According to r2SCAN meta-GGA, an extra Cu atom in amorphous SiOₓ with x = 1.5 (charge 0, mean over cells) (remark: the glass is a bond-switching model) has a M_tot (migration transition state) of 1 μB, a NN distance of Cu (migration transition state, TS) of 2.04 Å and an elastic strain energy of the glass network at the migration transition state of 0.76 eV.